amorphous indium-gallium oxide (1:5 In:Ga), Ga atom (with a share of the trapped electrons; neighbours O at 1.90, 1.95 and 2.04 Å; nearest metal In at 2.66 Å; 2.61 Å from the defect) at interstitial H (charge -1; as a hydroxyl; nearest metals Ga at 2.4 Å, Ga at 2.6 Å, Ga at 2.7 Å, Ga at 2.7 Å and Ga at 2.8 Å) by LAK on r²SCAN geometries (remark: such values missed their lab check; a learned potential made the glass; metals trap two of the electrons, and in HSE06 such forms are almost never as stable as charge +1) -> nuclear quadrupole coupling constant C_Q of ⁷¹Ga -37.4 MHz, asymmetry parameter of the nuclear quadrupole interaction 0.33
the reaction Ti(CH3)Cl3* → TiCl3* + CH3* on Si-terminated C54-TiSi2(111) precovered with 5.9 I per nm², 1.36 nm² cell by RPBE//rev-vdW-DF2 (remark: the layer has a lower arrangement that the search missed; only an estimate, as no saddle converged; it binds differently on the clean surface) -> change in apparent activation energy relative to the clean surface, both measured from the gas phase 0.74 eV
a free-standing (211) film of 5 cation layers cut from antipolar orthorhombic (Pbca) Hf0.5Zr0.5O2, indexed on a 10.0 × 5.2 × 5.1 Å cell, Hf and Zr in alternate planes, with 3 HF taken up on each face per 90 Å² cell by r²SCAN+rVV10 (remark: not checked against measurements) -> in-plane surface stress τ in the direction of the 7.29 Å cell vector (positive in tension) 2.57 N/m, surface stress component perpendicular to the 7.29 Å axis (positive in tension) 2.55 N/m, absolute in-plane shear surface stress parallel to the 7.29 Å cell edge 0.10 N/m
Y-substituted BaZrO3 perovskite (2 Y replacing Ba, 1 Ba vacancy, 8-f.u. cell), lowest arrangement found, stress-free, space group Pmm2, pseudocubic axes a ≤ b ≤ c by GGA-PBEsol (remark: the same calculation in r2SCAN+rVV10 missed its lab check; the cell is polar, so this may be a frozen ferroelectric's response) -> soft-mode frequency along the a axis 225 cm-1, b-axis soft-mode frequency 228 cm-1, frequency of the c-polarised soft phonon 196 cm-1, Δε_soft/ε_ion along a 0.18, Δε_soft/ε_ion along b 0.20, ratio of the soft-mode dielectric strength to the ionic permittivity along c 0.25
OH-terminated α-cristobalite SiO2(101) bearing 4.9 single Si–OH groups per square nanometer, surface O atom (bonded to Si, and to Ta of the adsorbate; 0.3 Å below the adsorbate-free surface's top heavy atom) beside the adsorbed product of the step O-TaCl4* + NH3 → O-TaCl3(NH2)* + HCl (earlier: TaCl5 binds at O-H and loses Cl as HCl), coverage 0.61 per nm² by r²SCAN on r²SCAN+rVV10 geometries (remark: the product may have lower forms) -> Bader effective charge of oxygen in the ground state -1.37 e, q_Bader(O) with the core hole (hole charge included) -0.82 e
gaseous IrH(acac)Br(CO)2, acac: acetylacetonate by ωB97X-D3(BJ) -> net dipole moment 4.32 D
amorphous indium gallium zinc oxide with an atomic ratio of In:Ga:Zn = 3:1:2, O vacancy holding two H (charge +2) by r²SCAN (remark: not checked against measurements; a learned potential made the glass; without the cell's charged background, about 0.2 eV higher per unit of positive charge; with the core hole its sign may differ; some sites include a lasting rearrangement of the glass) -> O 1s core-level shift ΔE_B in the initial-state approximation, averaged over O within 4 Å of the defect excluding hydroxyl groups and referenced to those atoms without the defect (mean value for 7 sites) 0.13 eV, minimum over 7 defect sites of the mean initial-state O 1s core-level binding-energy shift of non-hydroxyl O atoms within 4 Å of the defect, relative to the same atoms without the defect -0.05 eV, ΔBE(O 1s) (initial state, with defect minus without for the same atoms, mean over non-OH O at r ≤ 4 Å from the defect, max over 7 sites) 0.19 eV
CoCl2(10-14), ligand transfer Cl* + CF3COOH → CF3COO* + HCl, which hands CF3COO to a top Co atom (originally bonded to 5 Cl), 1.49 nm² cell by r²SCAN+rVV10 -> O-Co separation at the saddle point (bond formed in the reaction) 2.03 Å, H-Cl separation at the saddle point (bond formed in the reaction) 1.36 Å, H-O separation at the saddle point (bond broken in the reaction) 1.53 Å, Cl-Co separation at the saddle point (bond broken in the reaction) 2.58 Å, lower bound on the imaginary frequency of the first-order saddle point 75 cm-1
W(110) (clean surface), surface W atom (bonded to H and 10 W; level with the adsorbate-free surface's top heavy atom) beside intact adsorbed ZrCp(NMe2)3, coverage 0.88 per nm² by r²SCAN on r²SCAN+rVV10 geometries (remark: partly dissociated, with a bond stretched by over 18%) -> Bader effective charge of tungsten in the ground state 0.03 e, q_Bader(W) with the core hole (hole charge included) -0.55 e
2H-AlN, (S(N) + Ga(Al)) complex, charge 0, spin 1/2, about Cs symmetry, nucleus: S with 3 Al at 2.21 to 2.25 Å and 1 Ga at 2.36 Å, part of the defect, 2.36 Å from the atom with the most spin by r²SCAN on HSE06 geometries (remark: the isotropic part lacks core polarization) -> isotropic component of the sulfur-33 hyperfine interaction -2.91 MHz, anisotropic ³³S hyperfine parameter b (A∥ = a + 2b) -0.24 MHz
amorphous indium-gallium oxide (1:1 In:Ga), In atom (bonded to 4 O and 1 H; to 5 O without the defect; 2.22 Å from the defect) at an O vacancy holding two H (charge +2; as one H on metal and a hydroxyl; the missing O was bonded to 2 In and 2 Ga; nearest metals Ga at 2.0 Å, In at 2.3 Å, Ga at 2.3 Å, In at 3.0 Å and In at 3.3 Å) by HSE06 on r²SCAN geometries (remark: such values missed their lab check, which had only other elements; a learned potential made the glass; the sign means little, as η is near 1) -> nuclear quadrupole interaction constant C_Q(¹¹⁵In) 267 MHz
a free-standing (111) film of 10 cation layers cut from polar orthorhombic (Pca21) HfO2, polar axis c, bare by r²SCAN on r²SCAN+rVV10 geometries (remark: not checked against measurements) -> parent bulk phase energy with the monoclinic (P21/c) bulk set to zero 61.7 meV per cation, vacuum level step across the film (positive-polarization side minus negative-polarization side) -4.67 eV
[Co(C3H4N2)(H2O)5]3+ cation in aqueous media, octahedral, singlet, ligand bound by 1 ring N, protonated at ring N; ligand, in any protonation state: imidazole by ωB97M-V/SMD//B3LYP-D4 with no outer waters (remark: a species may have a lower form) -> E(HOMO) -9.731 eV, LUMO energy (may be a diffuse state) -1.366 eV, ΔE_solv (continuum model) -1854.8 kJ/mol, dipole moment in the center-of-mass frame 10.45 D
amorphous InGa3Zn2O8 capped with amorphous Al2O3, O atom (bonded to 2 Ga at 1.82 to 2.10 Å, 1 Zn at 2.01 Å and 1 In at 2.24 Å; 4.6 Å from the defect's centre; 4.6 Å into the amorphous InGa3Zn2O8 from the interface) at an O vacancy (charge +2; 6.5 Å into the amorphous InGa3Zn2O8 from the interface) in a stack by HSE06 ΔSCF (remark: atoms' shifts narrowly missed their lab check; one small model of the interface; includes a wider rearrangement of the stack; atoms move off their sites) -> ΔE_B(O 1s) relative to the same atom in the defect-free system 0.86 eV
reaction Ru(Me-amd)2(CO)2* + O* → Ru(CH3NC(CH3)NCH2)(Me-amd)(CO)2* + OH* on Ru(0001) precovered with 5.0 O per nm², 1.59 nm² cell, Me-amd: N,N'-dimethylacetamidinate by RPBE//rev-vdW-DF2 (remark: the clean surface was searched harder than the layer; the clean surface's cell may differ in width) -> change in apparent activation energy relative to the clean surface, both measured from the gas phase 1.82 eV
Ir(111) slab with a p(2×2) array of O adatoms in threefold fcc positions (¼ monolayer), Cl atom (in Cl4Nb; bonded to Nb) of reacted NbCl5 (split into Cl4Nb (on Ir and O) and Cl (on Ir)), coverage 0.98 per nm² by PBEsol ΔSCF on r²SCAN+rVV10 geometries (remark: its lab check passed, but had no case like this; other products may be lower) -> E_B(Cl 2p3/2) (E_F = 0, calibrated to one experimental line) 197.67 eV
C interstitial near the 4H-SiC(11-20)/nitrided SiO2 interface, 0.9 Å into the 4H-SiC from interface 2, bonded to 1 O at charge +2, bonded to 1 N + 3 Si at charge -2, Fermi level at the VBM of 4H-SiC, against graphite by r²SCAN (remark: one site in one model; includes a wider rearrangement of the stack; not checked against measurements) -> defect formation energy in charge state -2 10.02 eV
Si-I, (N(i) + Sn(Si)) complex, net spin 1 μB at charge 0 and 0 μB at charge -1, in a metastable form at charge 0 by DD-r²SCAN -> configuration-coordinate difference ΔQ between the q = 0 and q = -1 equilibrium geometries 2.44 amu^½ Å, maximum displacement of any atom between the q = 0 and q = -1 geometries 0.31 Å
hafnon (HfSiO4), (Si(Hf) + B(Si)) complex, charge -2, spin 1/2, about Cs symmetry, nucleus: Si with 3 O at 1.75 to 1.80 Å, part of the defect and with the most spin by PBEsol on HSE06 geometries (remark: the isotropic part lacks core polarization) -> isotropic HFCC of ²⁹Si -2378 MHz, A_dip(²⁹Si) (A∥ = A_iso + 2A_dip) -44.4 MHz
protonolysis reaction Ti(CH3)Cl3(g) + HCOOH(g) → Ti(HCOO)Cl3(g) + CH4(g) by ωB97X-D3(BJ) -> reaction entropy change ΔS at 298 K and a pressure of 1 bar -31.5 J/(mol K), ZPE contribution to the enthalpy of reaction 0.1 kJ/mol
single carbon atom on the (100) face of palladium by r²SCAN+rVV10 (remark: this method missed its lab check on barriers; the saddle lies beneath the surface; the slab's magnetism may be an artefact) -> lowest hopping diffusion barrier 1.130 eV
Si0.5Ge0.5(100)-(2×1), with one H on each dimer atom, Si atom (in Cl5Si2; bonded to 3 Cl and Si) of the adsorbed product of the step Si-H* + Si2Cl6 → Si-Si(SiCl3)Cl2* + HCl (SiCl3 = trichlorosilyl), coverage 0.82 per nm² by r²SCAN ΔSCF on r²SCAN+rVV10 geometries (remark: its lab check passed, but had no case like this; one random arrangement of the alloy; the product may have lower forms) -> Si 2p3/2 core ionization energy (relative to the vacuum level of the surface with no adsorbate, calibrated using one experimental peak) 107.42 eV, Si 2p3/2 binding energy shift relative to the substrate peak 3.47 eV, initial-state contribution to the Si 2p3/2 core-level shift relative to the substrate peak 2.16 eV, Si 2p3/2 core-level shift from the substrate line (final-state part only) 1.31 eV
C on O's site with added F near the interface of amorphous SiO2 on amorphous InGaZnO4, 1.7 Å into the amorphous InGaZnO4 from interface 1 by HSE (remark: one site in one model; one charge is only metastable; the glass itself may hold the carrier; the passivant doesn't stay bonded at the defect; includes a wider rearrangement of the stack; an unsure charge correction; this method missed its lab check) -> defect level (+5/+3) above E_V of a-InGaZnO4 2.77 eV, defect level (+3/-1) above E_V of a-InGaZnO4 2.97 eV
elementary step Rh(hfac)(CO)2* → Rh(hfac)(CO)* + CO* on Si-precovered Rh(111) (10.2 Si/nm²), 1.57 nm² cell, hfac: hexafluoroacetylacetonate by harmonic transition-state theory on r²SCAN+rVV10//rev-vdW-DF2 (remark: the same calculation in rev-vdW-DF2 missed its lab check on clean surfaces' barriers; the surface itself rearranges; the barrier may be too high, as the path starts above the reactants' lowest state; the slab's lower magnetic state isn't used; may be too fast, as any rise to the separated fragments isn't counted) -> log₁₀ of the forward rate constant k_f (s⁻¹) at 200 °C -0.5, log₁₀ of the forward rate constant k_f (s⁻¹) at 300 °C 2.1, log₁₀ of the forward rate constant k_f (s⁻¹) at 400 °C 4.0